Computed values

the process CdI(g) + e⁻ → Cd(g) + I⁺(g) + 2e⁻ was studied in r2SCAN-D4//ωB97X-D3(BJ) (remark: not checked against measurements), where its 0 K thermochemical threshold energy equals 11.58 eV.
the dissociative (e,2e) reaction of gas-phase RhF(OH) leading to neutral Rh(OH) and the F⁺ ion was studied in PBE0-D3(BJ)//ωB97X-D3(BJ) (remark: not checked against measurements), where its 0 K thermochemical threshold energy equals 21.79 eV.
the gas-phase dissociative ionization e⁻ + ZrHCl3 → ZrCl3 + H⁺ + 2 e⁻ was studied in B2GP-PLYP-D3(BJ)//ωB97X-D3(BJ) (remark: not checked against measurements), where its 0 K thermochemical threshold energy equals 16.43 eV.
Within ωB97M-V//ωB97X-D3(BJ), the gas-phase dissociative electron attachment e⁻ + BMe2(SMe) → BMe2 + SMe⁻ (remark: not checked against measurements) is found to have a 0 K thermochemical threshold energy of 2.80 eV.
the gas-phase dissociative ionization e⁻ + BF3(NHMe2) → BF2(NHMe2) + F⁺ + 2 e⁻ was studied in r2SCAN-D4//ωB97X-D3(BJ) (remark: not checked against measurements), where its 0 K thermochemical threshold energy equals 24.71 eV.
Within CCSD(T)//ωB97X-D3(BJ), the gas-phase ion-pair formation e⁻ + Bi(NMe2)2 → Bi(NMe2)⁺ + NMe2⁻ + e⁻ (remark: not checked against measurements; spin-contaminated) is found to have a 0 K thermochemical threshold energy of 7.73 eV.
Within CCSD(T)//ωB97X-D3(BJ), the gas-phase dissociative electron attachment e⁻ + GaCl2(NSi2H6) → GaCl(NSi2H6) + Cl⁻ (remark: not checked against measurements) is found to have a 0 K thermochemical threshold energy of 0.78 eV.
the gas-phase dissociative electron attachment e⁻ + Sc(OMe)2 → Sc(OMe) + OCH3⁻ was studied in ωB97M-V//ωB97X-D3(BJ) (remark: not checked against measurements), where its 0 K thermochemical threshold energy equals 3.02 eV.
Within ωB97M-V//ωB97X-D3(BJ), the gas-phase dissociative ionization e⁻ + B(iPr)Cl2 → BCl2⁺ + iPr + 2 e⁻ (remark: not checked against measurements) is found to have a 0 K thermochemical threshold energy of 11.49 eV.
the reaction ZrS(g) + e⁻ → Zr⁺(g) + S⁻(g) + e⁻ was studied in B2GP-PLYP-D3(BJ)//ωB97X-D3(BJ) (remark: not checked against measurements; a ground state's spin is unsure; an atom's spin-orbit lowering may be too small), where its 0 K thermochemical threshold energy equals 10.17 eV.
Within r2SCAN-D4//ωB97X-D3(BJ), the polar dissociation of an isolated AuF2 molecule to AuF⁺ and F⁻ by electron impact (remark: not checked against measurements) is found to have a 0 K thermochemical threshold energy of 11.21 eV.
electron-impact polar dissociation of Ge(SH) gas to SH⁻ + Ge⁺ was studied in r2SCAN-D4//ωB97X-D3(BJ) (remark: not checked against measurements), where its 0 K thermochemical threshold energy equals 9.18 eV.
the polar dissociation of an isolated IrO2Br2 molecule to IrOBr2⁺ and O⁻ by electron impact was studied in ωB97M-V//ωB97X-D3(BJ) (remark: not checked against measurements), where its 0 K thermochemical threshold energy equals 11.03 eV.
the gas-phase dissociative electron attachment e⁻ + Nb(OMe) → Nb + OCH3⁻ was studied in B2GP-PLYP-D3(BJ)//ωB97X-D3(BJ) (remark: not checked against measurements), where its 0 K thermochemical threshold energy equals 2.82 eV.
the gas-phase dissociative ionization e⁻ + MoF5(SMe) → MoF5⁺ + SMe + 2 e⁻ was studied in r2SCAN-D4//ωB97X-D3(BJ) (remark: not checked against measurements), where its 0 K thermochemical threshold energy equals 11.41 eV.
Within PBE0-D3(BJ)//ωB97X-D3(BJ), the gas-phase dissociative electron attachment e⁻ + RhCp(CO)(SMe2) → RhCp(CO)⁻ + Me2S (remark: not checked against measurements) is found to have a 0 K thermochemical threshold energy of 0.30 eV.